## initially bare TiN(100) slab with O in place of N at 5.6 per nm², recoil ejection of TiO2 from the surface, outward-normal kick to the whole TiO$_{2}$ group incl. shared ligands, 3 Ti-N and 8 O-Ti bonds to the surface, Ti 0.27 Å below the highest atom, 0.71 nm² cell, 0 K, one trajectory, 17.42 eV recoil
r²SCAN molecular dynamics results
restoring force on the TiO$_{2}$ group at t = 79.86 fs: 3.01 eV/Å
restoring force on the TiO$_{2}$ group at t = 99.89 fs: 0.37 eV/Å
restoring force on the TiO$_{2}$ group at t = 122.47 fs: 0.56 eV/Å